Computed values

## tungsten molybdenum selenide W3MoSe8 (space group P-6m2)
HSE06 with spin-orbit coupling where it matters, averaged at 300 K, over all directions results
mean hole mass in HSE06: 0.70 mₑ

## indium aluminum oxide InAlO3 (space group P63/mmc)
r2SCAN+rVV10 results
net magnetic moment: 0.0 μB/atom

## Mg2Mn3O8 (space group C2/m), temperature: 300
Boltzmann equation in r2SCAN results
remark: without scattering by spins
mean lattice thermal conductivity in r2SCAN at 300 K: 18.1 W/(m K)
lattice thermal conductivity in its worst direction at 300 K by the Boltzmann equation in r2SCAN: 12.18 W/(m K)
ratio of the best direction's lattice thermal conductivity to the worst's at 300 K by the Boltzmann equation in r2SCAN: 1.87

## Cr4 Ge1 O18 Ti5 (space group P-1)
HSEsol results
calculated least direct gap: 3.36 eV
calculated band gap with spin-orbit coupling: 3.34 eV
density: 4.87 g/cm³
energy above competing phases: 25 meV/atom

## Zn5Sn3VN9 (space group P21)
Meep, on r2SCAN with the gap of HSE06 results
wire-grid extinction ratio at 193 nm: 36.3 dB
wire-grid transmittance at 193 nm: 26 %

## PdAl4 (space group Ccce)
r2SCAN, for the best-conducting or the mean polarisation results
energy of the lowest plasmon for the best-conducting or the mean polarisation: 15.03 eV

## Bi1 S1 Sb1 Se3 (space group Cm), temperature: 600, bands: hse06, carriers: electrons, doping: 19
phonons at Γ and the response to a field (r2SCAN+rVV10) results
static permittivity, as AMSET was given it: 68.2
polar phonon's effective energy: 18 meV

## B2 C2 Re1 W2 (space group P63mc)
r2SCAN meta-GGA results
shear modulus: 295 GPa
Young's modulus: 704 GPa

## cotunnite-type ZrO2 (space group Pnma)
r2SCAN meta-GGA results
shear modulus: 99 GPa
Young's modulus: 261 GPa
expt.: ZrO2 (phase not stated): shear modulus = 95 GPa (ceramic, 298 K, dense, CaO-stabilised), Young's modulus = 200 GPa (structural ceramic)

## Rh-Cu-Be compound RhCu3Be4 (space group Im-3m)
r2SCAN meta-GGA results
bulk modulus: 171 GPa

## Bi6 Ge1 I2 Te9 (space group P-3m1)
HSE06 hybrid DFT results
calculated least direct gap: 0.98 eV

## cadmium tin telluride Cd2SnTe3 (space group R3m)
r2SCAN meta-GGA results
electronic permittivity by r2SCAN: 10.42

## Al3 Mg1 P5 Si1 (space group P21)
r2SCAN meta-GGA results
static dielectric constant: 10

## magnesium cadmium telluride Mg3CdTe8 (space group R-3)
HSEsol results
remark: without LO-TO splitting
highest zone-center phonon frequency: 226 cm-1

## Hf-Pd-Al compound HfPd4Al (space group I4/mmm), spin-orbit: if heavy
the bands' velocities (r2SCAN, with PBEsol's spin-orbit correction) results
plasma energy in r2SCAN, with any correction for spin-orbit coupling: 3.22 eV

## manganese scandium sulfide Mn5Sc2S8 (space group I-4m2), (101)-oriented surface
r2SCAN meta-GGA results
remark: may be polar
surface energy: 0.7 J/m2

## ε1-Cu3Ge (space group Pmmn)
r2SCAN meta-GGA results
density: 8.86 g/cm³
energy above competing phases: 10 meV/atom
cohesive energy: 3.88 eV/atom
states at Fermi level: 0.26 per eV per atom

## Bi2Mo3Te3 (space group P21/m)
HSE06, intrinsic part, bands filled at 300 K results
spin Hall conductivity in HSE06: 145 ħ/e S/cm
spin Hall conductivity in HSE06 with the spin along its own flow: 135 ħ/e S/cm

## Au3 Bi2 Pb1 Pt2 Sc5 Sn2 (space group Imm2)
HSE06 hybrid DFT results
calculated band gap: 0.4 eV

## As4 Pt1 Se8 Tl2 (space group P-1), temperature: 300
r2SCAN+rVV10 results
lattice thermal conductivity along c at 300 K by the Boltzmann equation in r2SCAN: 0.21 W/(m K)

## SnBi3Sb6 (space group R3m)
r2SCAN+rVV10, from the Fermi surface results
mean plasma frequency: 3.19 eV

## Au4SiSe4 (space group I-42m), temperature: 900, bands: hse06, carriers: holes, doping: 19
phonons at Γ and the response to a field (r2SCAN+rVV10) results
static permittivity, as AMSET was given it: 11.1
polar phonon's effective energy: 18 meV

## RbZn2Sb2 (space group C2/m), no spin
r2SCAN meta-GGA results
density: 5.13 g/cm³
cohesive energy: 2.05 eV/atom
states at Fermi level: 0.376 per eV per atom

## B1 Bi1 O3 (space group R-3c)
r2SCAN+rVV10 results
shear modulus: 45 GPa
Young's modulus: 122 GPa